{"compound": "silicon", "system": "arsenic at an interstitial site (As_{i}), net spin moment: 1 μB for charge 0, 0 μB for charge -1", "method": "r²SCAN", "remark": "this method missed its lab check", "acceptor level (0/−) above E_v [eV]": 0.52, "acceptor level (0/−) below E_c [eV]": 0.25}
{"compound": "Cl substituting for Al at the Σ5 (310)[001] symmetric tilt grain boundary in CsCl-type NiAl", "system": "3.86 solute atoms per nm²", "method": "r²SCAN", "remark": "the solute changed the boundary's structure", "nearest-neighbor Cl-Ni distance (shortest) [Å]": 2.21, "nearest-neighbor Cl-Al distance (shortest) [Å]": 2.58, "Bader partial charge on the Cl solute [e]": -0.78, "change in grain boundary normal expansion with respect to the clean boundary [Å]": 0.00}
{"compound": "Cu", "space_group": "Fm-3m", "system": "Cl-N pair (Cl on Cu's site and interstitial N), 108-site supercell", "method": "PBEsol on rescaled r²SCAN geometries", "remark": "not checked against measurements; only an order of magnitude, with no vibrational entropy", "log10 of the equilibrium association constant K = [XY]/([X][Y]) in dilute solution at 100 °C (pair and free-solute concentrations per host atom)": 4.6, "log10 of the equilibrium association constant K = [XY]/([X][Y]) in dilute solution at 400 °C (pair and free-solute concentrations per host atom)": 3.0}
{"compound": "Al2O3 with an amorphous structure", "system": "reaction Al-O + HBr → Al-Br + H-O of one molecule with one Al-O bond, at one 1.72 Å bond selected for low product energy, attacked Al coordinated by 4 O, leaving O by 3 Al, Al–O–Al angles of 127° and 148° to the breaking bond", "method": "r²SCAN+rVV10", "remark": "a learned potential made the glass; the molecule falls apart with no barrier; the attacked bond doesn't fully break", "calculated product-state energy gap of the cell at the Gamma point [eV]": 4.16}
{"compound": "bare TiN(100)", "system": "reaction [C4H11O3Si]* + Ru(tmm)(CO)3 → [C4H11O3Si]Ru(tmm)(CO)2* + CO (Ru(tmm)(CO)3 = tricarbonyl(trimethylenemethane)ruthenium) at a full inhibitor layer of butyltrihydroxysilane (bound by Si(nBu)(OH)3 → SiC4H11O3* + ½ H2; 5.6 per nm²), less one molecule per cell,, 1.78 nm² cell", "method": "r²SCAN+rVV10", "remark": "not checked against measurements; from a constrained structure, not a true saddle", "apparent activation energy relative to the separated reactants [eV]": 3.35, "activation energy from the adsorbed state [eV]": 4.01}
{"compound": "[VO2F2]⁻ + H2O = [VO2F2(OH)]²⁻ + H⁺ (aqueous)", "method": "PBE0-D3(BJ)/SMD//B3LYP-D4 with 12 explicit outer waters", "remark": "the same calculation in ωB97M-V/SMD missed its lab check; the method's mean absolute error on like measurements is 2.2 log units", "pK_a at 25 °C": 8.4}
{"compound": "Σ5 (001) twist grain boundary in fluorite CoSi2", "method": "r²SCAN", "remark": "may include another fault beside the boundary; a lower structure may exist", "site-to-nucleus distance of the largest interstitial site [Å]": 2.35}
{"compound": "ion-pair dissociation channel e⁻ + CF2BrCF2Br → CF2Br⁻ + CF2Br⁺ + e⁻ (gas phase)", "system": "parent molecule: 1,2-dibromotetrafluoroethane", "method": "CCSD(T)//ωB97X-D3(BJ)", "remark": "not checked against measurements", "minimum energy thermochemically required for the reaction at 0 K [eV]": 9.86}
{"compound": "rutile TiO2 with 2 Ga for Ti and 1 O vacancy in 24 formula units", "system": "lowest arrangement found, stress-free, space group Amm2, the ideal rutile cell's axes a ≤ b, single domain at 0 K and fixed strain", "method": "PBEsol", "remark": "the same calculation in r2SCAN+rVV10 missed its lab check; a very soft mode makes the permittivity uncertain along one axis; functionals disagree over twofold along one direction; its symmetry isn't settled; undoped rutile TiO2 comes out much too soft", "lowest principal static k-value": 170, "intermediate principal value of the static permittivity tensor": 207, "lower bound on the highest principal static permittivity": 950}
{"compound": "4H-silicon carbide", "system": "sodium at an interstitial site (Na_{i}), 4H polytype, +1 charge state, defect concentration 1×10²⁰ cm⁻³, free-carrier scattering neglected, directionally averaged", "method": "HSE06 (partly with r²SCAN force constants) + T-matrix and Boltzmann transport", "remark": "the same calculation in r2SCAN missed its lab check on dopants that give free carriers; the defect's scattering is probably a little low; from a small supercell, whose images affect the defect strongly", "lattice thermal conductivity reduction at 300 K [%]": 33, "excess thermal resistivity at 300 K [m K/kW]": 1.1}
{"compound": "β-Si3N4(0001) with 6.0 NH2 and 6.0 NH per nm²", "system": "reaction N-H* + GaEt3 → N-GaEt2* + C2H6 (first ligand exchange), 1.50 nm² cell", "method": "RPBE//r²SCAN+rVV10", "remark": "r2SCAN+rVV10 missed its lab check on barriers", "activation barrier relative to the adsorbed state [eV]": 1.36, "TS energy vs. separated reactants [eV]": 1.60, "energy barrier of the reverse surface reaction, from adsorbed products [eV]": 1.67, "overall energy barrier including desorption (largest rise from any state to a later one) [eV]": 1.60}
{"compound": "the gas-phase reaction SiPh(OMe)3 + HF → SiPhF(OMe)2 + MeOH", "method": "CCSD(T)//PBE0-D3(BJ)", "remark": "not checked against measurements; the barrier from the reactants' complex may be much higher", "enthalpy of activation, ΔH‡, at T = 298 K for a single step, with separated reactants as the zero of enthalpy [kJ mol⁻¹]": 55.2}
{"compound": "third transition state for In–P bond cleavage in InCl2(H2O)-PH2 (InP cluster model) by HBr in water", "system": "3 further explicit waters, etchant at 1 mol/L, its parts already together, a path on which the metal first binds the new group; at this point: In-P breaks", "method": "B3LYP-D4/C-PCM", "In–P_LG distance (LG: leaving group) [Å]": 3.847, "imaginary frequency magnitude [cm⁻¹]": 68}
{"compound": "*SiF2I → *SiFI + *F on t-MoSi2(112) (tetragonal phase, Si-terminated)", "method": "harmonic transition-state theory on r²SCAN+rVV10//rev-vdW-DF2", "remark": "the same calculation in rev-vdW-DF2 missed its lab check on barriers; only an estimate, as no saddle converged", "lg(k_fwd/s⁻¹) at 200 °C": 9.0, "lg(k_fwd/s⁻¹) at 300 °C": 9.6, "lg(k_fwd/s⁻¹) at 400 °C": 10.0, "log10 k_b (s⁻¹ per site, unit coverages) at 300 °C": 7.8}
{"compound": "Ir(CH2CHCH2)(CO)3(ads) on Ir(111)", "method": "detailed balance with unit sticking on rev-vdW-DF2", "remark": "this method missed its lab check on binding energies; a bond is so stretched that an adsorbate may be little more than its pieces; a ligand is bound by another atom than usual; some starts fell apart, so it may be short-lived", "log₁₀ of the desorption rate coefficient in s⁻¹ at 200 °C": -20.9, "log₁₀ of the desorption rate coefficient in s⁻¹ at 300 °C": -13.8, "log₁₀ of the desorption rate coefficient in s⁻¹ at 400 °C": -8.8}
{"compound": "gas-phase reaction La(iPr)3 → La(iPr)2 + iPr", "method": "ωB97M(2)//PBE0-D3(BJ)", "remark": "not checked against measurements", "bond dissociation enthalpy at 298 K [kJ mol⁻¹]": 247.1}